DFT results

With HSE06 hybrid DFT, we obtain for Cu on the Al site in normal spinel Al2MgO4 (1 in 16) (remark: doubtful: it includes the strain energy of another functional's geometry) a substitutional energy of 7.20 eV. Calculations on Zn on the Al site in AlGa4Co (I4/mcm, No. 140) (1 in 4) with HISS yield an electronic DOS in a window of about ±0.4 eV centered on the Fermi energy of 0.310 states/eV per atom. Calculations on the (101) surface of Hf5SnSb2 (I4/mcm) (12.5 Å film) with r²SCAN+SOC yield an electronic DOS in a window of about ±0.2 eV centered on the Fermi energy of 0.719 states/eV per atom. Calculations on a (110)-oriented CuPdZrMg surface (F-43m, No. 216) (9.1 Å film) with DFT (PBEsol) yield a surface energy σ of 1.53 J/m².